Calculated properties

| Compound | Space group | Case | Method | Remark | Result |
|---|---|---|---|---|---|
| 4H-SiC | P63mc | defect pair of a F atom occupying a C lattice site and a Sc atom occupying a Si lattice site, in its lowest form at each charge | HSE06 hybrid DFT | not checked against measurements | relaxation volume (charge +2, Fermi level at the valence band top) 10.9 Å³; relaxation volume (charge +2, Fermi level at the conduction band bottom) 11.6 Å³; slope of the formation energy with tensile biaxial strain in the (001) plane (charge +2, Fermi level at the valence band top) -390 meV/%; slope of the formation energy with tensile strain under uniaxial stress along [100] (charge +2, Fermi level at the valence band top, minimum over orientations) -162 meV/%; slope of the formation energy with tensile strain under uniaxial stress along [100] (charge +2, Fermi level at the valence band top, maximum over orientations) -149 meV/% |
| reaction Cu(hfac)(vtms)* → Cu(vtms)* + hfac* on Al/Cu-terminated θ-CuAl2(101) | - | hfac: hexafluoroacetylacetonate, vtms: vinyltrimethylsilane, SiC5H12 | harmonic transition-state theory on rev-vdW-DF2 | this method missed its lab check on barriers; the surface itself rearranges | log10 of the backward rate constant in s⁻¹ (300 °C, per site at unit coverages) 5.0 |
| clean m-HfO2(-111) | - | one impact of a neutral 5 eV Cl atom, incident along the normal, on a line that passes 0.80 Å from O 1.2 Å below the top and 1.59 Å from Hf 1.2 Å below the top, slab at 0 K, depths below the host's highest atom, negative above it | r2SCAN molecular dynamics | one trajectory, not a mean | depth of the projectile (at 83.7 fs) -0.35 Å; depth of the projectile (at 104.7 fs) -0.65 Å; depth of the projectile (at 146.4 fs) -0.92 Å; depth of the projectile (at 211.6 fs) -1.12 Å; depth of the projectile (at 322.6 fs) -2.02 Å; depth of the projectile (at 406.6 fs) -1.60 Å |
| hexagonal GeO2 | - | Ge monovacancy, net spin 0 μB at charge 0 and 1 μB at charge -1, in a metastable form at charge 0 | DD-r2SCAN | a lower electronic state was found; it has rearranged away from the named sites; one charge is never the lowest (negative U); from an extrapolated curve; such values missed their lab check | relaxation energy (charge -1, from the geometry of charge 0) 5.36 eV |